Simulation summary

With r²SCAN, we obtain for Pt at the coincidence heterointerface of Cu(111) on Si-terminated 3C-SiC(111) (most stable site, one solute atom per 0.72 nm², matched at 13:9 surface cells, rotated by 13.9°, SiC strained by -1.4% and -1.4%) (remark: an idealized interface, with no sites tried inside the SiC) a shortest Pt–Si interatomic distance involving the solute of 2.33 Å, a shortest Pt–Cu interatomic distance involving the solute of 2.56 Å, a Bader charge of solute Pt of -1.16 e, a local magnetic moment of the Pt solute from Hirshfeld analysis of 0.00 Bohr magnetons and an atomic volume of the Pt solute (Voronoi) of 12.6 Å³.